According to r²SCAN, interstitial C at the Si-terminated CoSi₂(111) ∥ Ta-terminated WC-prototype TaN(0001) coincidence interface (one solute atom per 0.86 nm², with TaN strained -2.2% and -2.2% to fit a 7:12 surface-cell match at 10.9° rotation) (remark: not checked against measurements; an idealized interface, with no sites tried inside the TaN; it's nearly two separate defects in one place; the conductor would break within itself first) has a free-surface segregation energy from its most stable form, which pushes one Co off its site into an interstice, in bulk CoSi2 (negative if bound) (solute on the TaN fracture surface) of -2.68 eV.